Within RPBE//r²SCAN+rVV10, the etch step (*Si)2(*SiCl)GeCl + HCl(g) → (*Si)(*SiCl)GeCl2 + *SiH (HCl breaking the Ge-Si back bond; Ge in place of the reacting Si atom) on silicon (100)-(2×1) with a single chlorine on each dimer atom (surface area of 1.18 nm² per cell) (remark: r2SCAN+rVV10 missed its lab check on barriers; a lower path may exist) is found to have an activation barrier (from the adsorbed state) of 2.24 eV, a transition-state energy (relative to the separated reactants) of 2.29 eV, a reverse barrier of 1.08 eV and an overall barrier (largest rise from any state to a later one) of 2.29 eV. Within r2SCAN, the bcc W(110) / 7 atomic planes of N-terminated rock-salt TiN(111) / bcc W(110) junction (listed from the bottom up, matched at 10:9:10 surface cells, strained by up to 1.3%, close-packed rows parallel) (remark: an idealized interface) is found to have a net Bader charge per area of the lower W of 10.8 e/nm², a net Bader charge per area of the TiN of -21.5 e/nm² and a net Bader charge per area of the upper W of 10.8 e/nm².